{"compound": "Rb3KN4F2", "space_group": "Cm, monoclinic", "method": "PET-MAD-S 1.6 (machine-learned potential)", "VRH shear modulus G [GPa]": 11.17, "Hill-averaged Young's modulus [GPa]": 28.86, "ω_max(Γ) of the simulation cell [cm⁻¹]": 1946, "E_mix (ref. K2N2F and Rb2N2F, both C2/m) [meV per atom]": 3.09, "Poisson's ratio ν_H in the Hill approximation": 0.292, "aggregate compressional wave velocity V_P [km/s]": 3.485}
{"compound": "ordered Al0.5In0.5N", "space_group": "Pmc21, orthorhombic", "method": "DSH", "calculated direct gap E_g,dir [eV]": 2.816, "lab value": "Al0.5In0.5N (alloy, wurtzite, P63mc): optical gap 2.56 eV (film, sputtered on sapphire, degenerate n-type 10^20-10^21 cm-3, Burstein-Moss shifted)"}
{"compound": "MgCdZn2Se4", "space_group": "R3m", "method": "MACE-MPA-0 (machine-learned potential)", "formation enthalpy [eV atom⁻¹]": -0.82}
{"compound": "Mg2Zn5O7", "space_group": "R3m, rhombohedral", "method": "GGA-PBEsol", "remark": "doubtful", "one-third of the trace of the high-frequency dielectric tensor": 4.484, "lattice thermal conductivity at room temperature, averaged over x, y and z [W/(m·K)]": 28.61, "κ_ph(300 K) perpendicular to the c axis [W/(m·K)]": 32.17, "lattice thermal conductivity in the c direction at room temperature [W/(m·K)]": 21.47, "directionally averaged lattice thermal conductivity at room temperature without isotope scattering [W/(m·K)]": 30.89, "static refractive index n(0) averaged over directions": 2.118}
{"compound": "CaIrSn", "space_group": "P4/nmm, tetragonal", "system": "at 6 GPa", "method": "SCAN+rVV10", "volume per atom [Å³ per atom]": 21.1}
{"compound": "KNa3H2O2Cl2", "space_group": "Pm, monoclinic", "method": "LDA", "volume per atom [Å³ per atom]": 15.1}
{"compound": "SrLaAg2Ga2", "space_group": "P-3m1, trigonal", "method": "r²SCAN", "lowest zone-center optical phonon frequency (negative if imaginary) [cm⁻¹]": 68.62}
{"compound": "Ag3Si", "space_group": "C2/m", "method": "GGA-PBEsol", "volume per atom [Å³ per atom]": 16.2}